Calculated properties

When free-standing ML InSe containing one (NH)_Se center is calculated with r2SCAN+rVV10 (remark: the carrier is lower when delocalised; such values missed their lab check), the (0/+) donor level above the valence band is -0.98 eV, the (0/+) donor level below the conduction band is 3.05 eV and the ε(+1/0) − E_vac is -7.25 eV.

When polar o-HfO2 with 6.25% of the cations replaced by Y and 1.56% of the O sites left vacant as compensation ((111) film at +3% biaxial strain, one quasi-random Hf30Y2O63 cell) is calculated with r2SCAN+rVV10 (remark: not checked against measurements), the a lattice parameter is 5.311 Å, the b-axis length is 5.104 Å and the c-axis lattice parameter is 5.118 Å.